Calculated properties

| crystal | space group | case | theory | remark | energy of substitution [eV] |
|---|---|---|---|---|---|
| stannite-type Cu2HgSnTe4 | - | substitutional silver impurity at the copper site (Ag_{Cu}), 1 out of 8 | mBEEF | doubtful: it includes the strain energy of another functional's geometry | 0.00 |
| NbRh | P4/mmm | substitutional manganese impurity at the niobium site (Mn_{Nb}), 1 out of 16 | PET-OMat-S (machine-learned potential) | - | 0.30 |
| LaRuGe3 | I4mm | substitutional arsenic impurity at the germanium site (As_{Ge}) (5-fold site), 1 out of 15 | HSE06 | - | -0.55 |
| Sb2SeTe2 | P-1 | substitutional chlorine impurity at the selenium site (Cl_{Se}) (6-fold site), 1 out of 6 | HSE06+D3(BJ) | - | 0.07 |